Calculated properties

Formula, Space group, Functional, Result
tetragonal CaRhSb₂, "P4/nmm, tetragonal", DFT (r2SCAN), plasma frequency 5.24 eV; rms Fermi velocity 7.12 ×10⁵ m/s; resistivity times mean free path 15.1 ×10⁻¹⁶ Ω m²; lowest plasma frequency 1.44 eV; highest plasma frequency 6.33 eV; resistivity times mean free path along best axis 10.5 ×10⁻¹⁶ Ω m²
tetragonal Co₃Ga₂, "P4/mmm, tetragonal", DFT (r2SCAN), calculated band gap 0.0 eV